First-principles data

| Crystal | Symmetry | System | Functional | Calculated band-gap energy [eV] |
|---|---|---|---|---|
| ScY2LaO6 | R3 | +2% uniaxial strain along [11-20] | LDA | 4.15 |
| Sn3Sb2Te6 | C2/m | +1% biaxial strain in the (010) plane | PBE | 0.00 |